Calculated properties

Compound  Space group  Case  Method  Remark  Result
O dangling bond (backed by one Si) with added F near the interface of SiO2 on Si(001) (model 3)  -  5.4 Å into the amorphous SiO2 from interface 1  HISS  one site in one model; the site was built around H, so may be tight; a lower structure may be missing; not checked against measurements  binding energy Eb referenced to an isolated F atom, positive for a bound state, with the defect charge unchanged at 0 1.76 eV
Nb_4 on hydroxylated m-HfO2(-111) (2.3 terminal and 2.3 bridging OH groups per nm²)  -  lowest flat-lying form  r²SCAN+rVV10  -  smallest Nb-Nb separation within the cluster 2.32 Å; d_min to surface O 2.14 Å; sum of the Bader charges of the cluster atoms 0.88 e; net Hirshfeld spin moment of the cluster 0.2 μB; E_adh (vs. isolated cluster at its as-adsorbed geometry, positive if bound) 6.68 eV
W2N  I41/amd  nitrogen-site cobalt (Co_N)  RPBE on r²SCAN geometries  not checked against measurements; the host's order may not be its lowest  solution energy of Co relative to bulk Co and N2 3.25 eV
an extra Mg atom in borophosphosilicate glass with three B and two P to 14 Si  -  mean over cells' lowest sites  PBEsol on r²SCAN geometries  not checked against measurements; the glass is a bond-switching model  trap level Et − Ev (2+/0) 2.33 eV
deposition reaction TiF4 + 3 Si2H6 → TiSi2 + SiF4 + 3 H2 + 3 SiH4 (solid TiSi2, all other species gaseous)  -  -  RPBE//rev-vdW-DF2  this method missed its lab check, putting depositions too far uphill  electronic contribution to the reaction energy -0.87 eV; Gibbs free energy of reaction at 200 °C and 1 bar partial pressure of each gas -2.14 eV; Gibbs free energy of reaction at 300 °C and 1 bar partial pressure of each gas -2.37 eV; Gibbs free energy of reaction at 400 °C and 1 bar partial pressure of each gas -2.61 eV
clean Rh(111) single-crystal surface  -  ordered monolayer of the alkyne C8H6 (R-C≡CH → RCC* + ½ H2, R = phenyl), 4.6 molecules per nm², 2 per cell  r²SCAN+rVV10 on rev-vdW-DF2 geometries  this kind of calculation missed its lab check; such changes were mostly too negative  coating-induced work function change -1.53 eV
substitutional tungsten (W_Ga) with additional hydrogen near the a-Al2O3/a-InGa3Zn2O8 heterointerface  -  0.6 Å into the amorphous InGa3Zn2O8 from interface 1  HSE06  one site in one model; includes a wider rearrangement of the stack; an unsure charge correction; the passivant doesn't stay bonded at the defect; its depth differs with its charge; not checked against measurements  ΔE_pass relative to H2 molecules, EF at mid-gap of a-InGa3Zn2O8 (negative = exothermic) -1.86 eV
Al3Nb  I4/mmm  vacancy-mediated migration of beryllium, on Al's site, paired with a vacancy of Al, rich limits set by the pure elements or spontaneous vacancies, ignoring other compounds  PBEsol on r²SCAN geometries  the same calculation in r2SCAN missed its lab check; diffusion in real samples may be far faster  activation energy for diffusion including vacancy formation in the niobium-rich limit 3.01 eV; activation energy for diffusion including vacancy formation in the aluminum-rich limit 3.58 eV
Ga on Hf's site near the interface of amorphous HfO2 on amorphous InGaZn4O7  -  0.4 Å into the amorphous HfO2 from interface 2, at a site bonded to 7 O  HSE06  one site in one model; a metastable level; involves a charge at which the stack's own anions bond to each other; this method missed its lab check  trap energy ET − EV for the +1/0 transition, with respect to the a-InGaZn4O7 valence band 2.03 eV; CTL (+1/0) depth below the a-InGaZn4O7 CBM 0.44 eV; trap energy ET − EV for the +1/0 transition, with respect to the a-HfO2 valence band 2.04 eV; CTL (+1/0) depth below the a-HfO2 CBM 3.51 eV
β-Si3N4(0001) (NH2: 6.0 nm⁻², NH: 6.0 nm⁻²)  -  band of the bend of CH bonded to two C and Ru (mixed with the C-C stretch of CH bonded to two C and Ru; the 3rd highest in wavenumber of 4 such; 2 modes per cell) at the reacting site after the step N-H* + RuCp2 → N-Ru(C5H5)* + CpH, 1.5 nm² cell  r²SCAN+rVV10  such values missed their lab check in r2SCAN+rVV10; the product may have lower forms  intensity-weighted harmonic frequency ΣI_iω_i/ΣI_i 1004 1/cm; harmonic frequency with H replaced by D 775 1/cm
monoclinic ZrO2  -  carbon–hafnium defect pair (C_O–Hf_Zr), charge +1, spin 1/2, on the O site with 3 Zr at a mean 2.09 Å, about C1 symmetry, nucleus: Zr with 7 O at 2.07 to 2.25 Å, 3.06 Å from the atom with the most spin  r²SCAN on HSE06 geometries  the isotropic part lacks core polarization; in a test radical the isotropic part was over 25% off the all-electron value  Zr-91 spin-dipolar hyperfine constant A_dip (A∥ = A_iso + 2A_dip) -1.06 MHz
clean AlN(10-10) surface  -  Hf atom (bonded to 4 N, and to 2 N of the surface) of intact adsorbed Hf(NEtMe)4, coverage 0.59 per nm²  HSE06 ΔSCF on r²SCAN+rVV10 geometries  its lab check passed, but had no case like this; partly dissociated, with a bond stretched by over 18%; its calibration, in a metal, may not carry over; at best metastable, as a reacted form is lower; less sure for a transition metal in a compound  Hf 4f7/2 binding energy (referenced to the vacuum level of the adsorbate-free surface, calibrated to one measured line) 21.67 eV
h-BN  -  nitrogen-on-boron antisite defect (N_B), net spin 0 μB at charge 0 and 1 μB at charge -1  HISS  the same atoms are lower as another defect; this method missed its lab check  trap level Et − Ev (0/−) 5.78 eV; trap depth Ec − Et (0/−) 0.48 eV
amorphous ternary oxide containing indium and gallium in a mole ratio of 3 to 1  -  O atom (bonded to 2 In and 1 Ga at 1.81 to 2.13 Å), defect-free, quenched sample 5  r2SCAN  such values missed their lab check; a learned potential made the glass  ¹⁷O quadrupole coupling constant (C_Q) 5.15 MHz; η (EFG) 0.54
dissociation of adsorbed SiHI2 into adsorbed SiI2 and H on the F-covered, Si-terminated Mo3Si(110) surface (14.8 F nm⁻²)  -  1.35 nm² cell  optB88-vdW//rev-vdW-DF2  the same calculation in rev-vdW-DF2 missed its lab check on clean surfaces' barriers; the surface itself rearranges; the layer rearranges into a higher form than its reference, and a lower one may exist; the layer has a lower arrangement that the search missed; may include a further rebuilding of the surface  ETS − EIS, with the adsorbed reactant as initial state 0.53 eV
Ta2C  P-3m1  vacancy-mediated migration of lanthanum, on Ta's site, paired with a vacancy of Ta  PBEsol on r²SCAN geometries  the same calculation in r2SCAN missed its lab check  Q at fixed vacancy concentration 2.14 eV